Computed values

Ag/Pt(111) (single adatom, 1.5% biaxial compression) by transition-state theory on r2SCAN+rVV10 (remark: not checked against measurements; the program warned about an electronic state; only a scale, as the barrier is under 3 kT) -> jump rate per path along the easiest diffusion direction at 250 °C 1.2e+11 s⁻¹, jump rate per path along the easiest diffusion direction at 400 °C 2.1e+11 s⁻¹
amorphous InGaZnO4 with 6.9 OH per nm², band of the symmetric C-H stretch of CH3 bonded to Si (the lower in wavenumber of 2 such; one mode per cell) at the reacting site after the step O-H* + O-SiMe2(NMe2)* → (O)2SiMe2* + HNMe2 (earlier: SiMe2(NMe2)2 binds at O-H and loses NMe2 as HNMe2), 1.2 nm² cell by PBEsol (remark: not checked against measurements; one small patch, and a learned potential made the glass; the product may have lower forms; rough, from few k-points) -> sum of the two in-plane components of the infrared intensity per cell 21 km/mol
rs-SrO (16-f.u. supercell, 1 Sr replaced with Be), no external stress by r2SCAN+rVV10 (remark: not checked against measurements) -> formation energy from 0.937 SrO (rock salt) + 0.063 BeO (wurtzite) 128.6 meV per formula unit
amorphous gallium-zinc oxide (5:1 Ga:Zn), O atom (neighbours Ga at 1.82 Å (which has 4 O), Zn at 1.91 Å (4 O), Ga at 1.92 Å (5 O)), pristine, quenched model 4, 1 eV broadening, energies calibrated against the measured ZnO peak by LAK with a full core hole on r2SCAN geometries (remark: not checked against measurements; a learned potential made the glass) -> oxygen K-edge photoabsorption cross section at peak 1 of 4 1.09 Mb, X-ray absorption cross-section σ at the 2nd of 4 O K-edge peaks 0.81 Mb, O K-edge absorption cross section at the 3rd of 4 peaks 0.63 Mb, cross section at the 4th of 4 maxima in the O K-edge XANES 0.42 Mb
wurtzite aluminium nitride [P6₃mc], (Be_Al–Si_Al) defect complex, charge 0, atom: Be with 4 N at 1.79 to 2.01 Å, part of the defect by r2SCAN ΔSCF (remark: such values missed their lab check, which had only other elements; functionals differ on Be's initial-state shifts) -> Be 1s BE shift due to initial-state effects, relative to the Be-on-Al defect at q = -1 0.59 eV, final-state relaxation contribution to the Be 1s BE shift (reference: Be on the Al sublattice at charge -1) 0.09 eV
O vacancy–H complex near the amorphous Al₂O₃/bixbyite In₂O₃(001) interface, a-Al₂O₃ side of interface 2, d = 0.0 Å by HSE06 (remark: one site in one model; a nearby site is lower; a lower state of another sort isn't counted; the passivant doesn't stay bonded at the defect; its depth differs with its charge; not checked against measurements) -> binding energy of H relative to a free H atom (positive if bound), charge state +1 before and after binding 3.72 eV
α-cristobalite SiO2(101) with 4.9 single silanols per nm², band of the symmetric C-H stretch of CH3 bonded to Si (3 modes per cell) at the reacting site before the step O-SiMe3* + WF6 → O-WF5* + SiMe3F (earlier: SiMe3(NMe2) binds at O-H and loses NMe2 as HNMe2), 1.6 nm² cell by PBEsol (remark: not checked against measurements; rough, from few k-points) -> sum of the two in-plane components of the infrared intensity per cell 7.0 km/mol
Ge (Fd-3m) with Cd on 0.781% of the Ge sites (3.4×10²⁰ cm⁻³), periodic array of neutral dopants, at the undoped r2SCAN lattice, no spin-orbit coupling, conduction band edge taken at L by TASK on r2SCAN geometries (remark: not checked against measurements) -> Fermi level depth below the valence band maximum (undoped host, rigid-band approximation, same hole concentration) 0.361 eV, density of states at E_F with the host bands unperturbed and E_F shifted to give the same hole concentration 3.1e+21 per eV per cm³
polar orthorhombic (Pca21) ZrO2 with Si on 3.12% of the cation sites and Sn on 3.12% of the cation sites, stress-free, one quasi-random Zr30SiSnO64 cell by PBEsol (remark: not checked against measurements) -> lattice parameter a 5.275 Å, lattice parameter b 5.035 Å, unit-cell parameter c 5.059 Å
wurtzite cadmium(II) sulfide, Ba_Cd defect by HSE06 (remark: a further charge may be stable) -> only stable charge state q 0.00 e
wurtzite InN [P63mc], interstitial Fe, charge +2, 4 unpaired electrons, no free-carrier scattering, 1e20 defects/cm³, averaged over directions by HSE06 (partly with r2SCAN force constants) + T-matrix and Boltzmann transport (remark: the same calculation in r2SCAN missed its lab check on dopants that give free carriers; the defect's scattering is probably a little low; leaves out scattering by the defect's spin or reorientation) -> lattice thermal conductivity κ_L at 300 K for a boundary mean free path of 20 nm 8.70 W/m-K, lattice thermal conductivity κ_L at 300 K for a boundary mean free path of 100 nm 16.9 W/m-K, lattice thermal conductivity κ_L at 300 K for a boundary mean free path of 1000 nm 31.5 W/m-K
CH₃(ads) on TiSi₂(111) (C54 phase, Si-terminated, precovered with C₆H₆ at 1.7 × 10¹⁴ cm⁻²), supercell area of 1.82 nm² by rev-vdW-DF2 (remark: this method missed its lab check on clean surfaces) -> surface binding energy of the adsorbate, E_b (negative if bound) -2.16 eV
wet chemical oxidation of the Si-Si bond of SiH₂(SiH₃)-SiH₃ (Si cluster model) with aqueous H₂O₂, stepwise oxidation mechanism, 4 additional explicit waters, etchant concentration 1 mol/L by ωB97M-V/SMD//B3LYP-D4 (remark: this method missed its lab check; in ωB97M-V/SMD it lies below a neighboring minimum, so is no barrier from that side) -> free energy of activation from the separated reactants to the first transition state at 25 °C (Si–O bond formation with 2 hydrogen transfers) 93.6 kJ mol⁻¹
surface obtained by adding 3.1 HCl units per nm² to clean Ge(100) with p(2×2) dimer buckling, recoil ejection of GeCl from the surface, T = 0 K, supercell area 1.28 nm², outward normal recoil of the whole GeCl species, with its Ge atom 2.03 Å deeper than the topmost atom and 3 Ge–Ge bonds to the surface by r2SCAN (remark: Bader's method divides the host's own bonds unreliably) -> initial Bader charge of the Ge recoil atom 0.45 e, avg. Bader charge (bonded Ge neighbors, pre-kick) 0.10 e
Ti(N(CH3)2)2Cl adsorbed on Si/Ti-terminated Ti5Si3(0001) by r2SCAN+rVV10//rev-vdW-DF2 (remark: the same calculation in rev-vdW-DF2 missed its lab check; run without spin, with rev-vdW-DF2's change with spin added; the program warned about an electronic state) -> ΔE_f (vs. Ti(s), CH₄(g), NH₃(g), HCl(g), H₂(g)) -1.77 eV
uncovered (111) face of iridium, C atom (in C6H18N3Ti; bonded to 3 H and N; one of 6 alike) of the adsorbed product of the step Ti(NMe2)4 → Ti(NMe2)3* + NMe2*, coverage 0.98 × 10¹⁴ cm⁻² by r2SCAN ΔSCF on r2SCAN+rVV10 geometries (remark: its lab check passed, but had no case like this; the product may have lower forms) -> C 1s core-level binding energy (CLBE, Fermi-level reference, aligned to one measured peak) 285.29 eV
diffusion of the interstitial H along the coincidence interface of Al3Sc(111) with Ti(0001), matched at 1:4 surface cells, rotated by 0°, Ti strained by -1.6% and -1.6% by RPBE (remark: the same calculation in r2SCAN missed its lab check; an idealized interface) -> E_seg relative to the same defect in bulk Al₃Sc (negative = bound) -1.34 eV
m-hafnium dioxide, (Y_Hf–Zr_Hf) defect complex, charge +1, spin 1, about C1 symmetry, nucleus: O with 2 Hf at 2.15 to 2.17 Å and 1 Y at 2.37 Å, with the most spin by HSE06 -> p contribution to the site's PAW-sphere spin magnetisation 0.645 electrons
CH₂C(O)CHC adsorbed on the (101̄1) facet of Ni₂Al₃ with Al as the terminating layer by rev-vdW-DF2 -> d_min(C–Al), adsorbate C to surface Al 2.06 Å, d_min(O–Al), adsorbate O to surface Al 1.95 Å, largest C-C bond length inside the adsorbate 1.50 Å, C-H bond length of the adsorbed species 1.10 Å, C-O bond length of the adsorbed species 1.37 Å
substitutional F on the O site in amorphous In-Ga-O (In:Ga = 3:1), averaged over sites by DD-PBE0 + transition-state theory with r2SCAN prefactors (remark: a learned potential made the glass; not checked against measurements; a lower hop is often missed; one hop doesn't show how mobile it is) -> log₁₀ of the minimum-barrier F site-to-site hop rate (per s), charge +1, at 100 °C -10.5, log₁₀ of the minimum-barrier F site-to-site hop rate (per s), charge +1, at 250 °C -3.7, log₁₀ of the minimum-barrier F site-to-site hop rate (per s), charge +1, at 400 °C 0.0
HfB₂ (hafnium diboride) [P6/mmm], H trapped at a vacancy of B by RPBE on rescaled r2SCAN geometries (remark: not checked against measurements) -> log₁₀ c_v for 50% H trapping at 100 °C (c_v in vacancies per host atom) -27.0, log₁₀ c_v for 50% H trapping at 400 °C (c_v in vacancies per host atom) -15.4, log₁₀ c_v for 50% H trapping at 800 °C (c_v in vacancies per host atom) -10.0
a-In–Ga–Zn–O with cation ratio In:Ga:Zn = 10:1:1, O atom (bonded to 3 In and 1 Zn; 3.71 Å from the defect) at an O vacancy (charge 0; the missing O was bonded to 2 In and 1 Ga; nearest metals Ga at 1.5 Å, In at 1.6 Å, In at 2.3 Å, In at 3.2 Å and In at 3.5 Å) by HSE06 on r2SCAN geometries (remark: such values missed their lab check; a learned potential made the glass) -> NQCC C_Q for ¹⁷O -4.75 MHz
Si at the Σ5 (001) twist grain boundary in bcc W, substituting for W, 1.0 solute atoms per nm² by PBEsol with spin–orbit coupling + Landauer transport (remark: the same calculation in r2SCAN missed its lab check on pure metals' clean boundaries; may not be converged) -> excess specific resistance relative to the clean boundary -0.23 fΩ m², specific resistance (resistance × area) 2.02 fΩ m², electron reflection coefficient R (mean) 62.2 %, areal Landauer conductance 0.3084 ×10¹⁵ S/m²
clean Si0.25Ge0.75(001)-2×1, band of the rock of PH2 bonded to Si (one mode per cell) at the reacting site after the step PH3(g) → PH2* + H* (at the two atoms of one dimer (bare Si and bare Si)), 2.5 nm² cell by PBEsol (remark: not checked against measurements; the product may have lower forms) -> IR intensity per cell with the field normal to the surface 1.7 km/mol